First-principles data

Crystal; Symmetry; System; Method; Remark; Result
NbWSe4; No. 187; -; PBE+D3(BJ); -; cell volume per atom 20.4 Å^3/atom
InTe; -; 2D form; HSE06; -; computed band gap 2.30 eV
Ga3AlP2Sb2; No. 8; -; GGA-PBE; -; heat of formation -0.24 eV atom⁻¹
TaWMo4; No. 67; (2,2) superlattice; r²SCAN; -; "density ρ 12.94 g/cm³; mean nearest-neighbour distance 2.721 angstrom; lattice parameter a 3.174 angstrom; lattice constant b 4.509 angstrom; lattice parameter c 26.85 angstrom; mean W–neighbor distance (8 nearest neighbors) 2.743 angstrom"
VNbAsP; No. 44; -; PET-OMAD-S (machine-learned potential); -; K_0 166 GPa
In2AlAs3; P3m1; -; GGA-PBEsol; -; computed band gap 0.20 eV
BiSbSe3; -; 2D form, 180°-twisted bilayer, Se-on-Sb stacking; PET-OMat-S+D3(BJ) (machine-learned potential); -; interlayer binding energy E_b of the two sheets 0.351 J m⁻²
VTe2; -; 2D form, bilayer, parallel stacking, Te over V; LDA; doubtful; vacuum work function 4.91 eV
BiSbTe3; -; 2D form, 180°-twisted bilayer, Te-on-Sb stacking; PBE+D3(BJ); -; interlayer binding energy E_b of the two sheets 0.425 J m⁻²
ScBiSe2Te; -; sheet, two layers, parallel, Te over a deeper Se; PBE+D3(BJ); doubtful; electron affinity (EA) 3.88 eV
Hf3CN; No. 148; -; GGA-PBEsol; doubtful; heat of formation -1.18 eV atom⁻¹
AsSbSe2Te; -; 2D form, bilayer, parallel stacking, Se over As; PBE+D3(BJ); -; interlayer binding energy E_b of the two sheets 0.368 J m⁻²
PdNiSiGe; P21; 2 + 2 superlattice; GGA-PBE; -; cell volume per atom 14.5 Å^3/atom
Bi2S3; -; 2D form, two monolayers stacked with a 180° twist, sulfur above sulfur; PET-OMAD-S+D3(BJ) (machine-learned potential); -; interlayer binding energy E_b of the two sheets 0.326 J m⁻²
CoNiSi4; No. 166; -; GGA-PBEsol; -; heat of formation -0.56 eV atom⁻¹
CdHg2Zn3Se3S3; No. 8; (1,1) superlattice; r²SCAN; -; cell volume per atom 24.2 Å^3/atom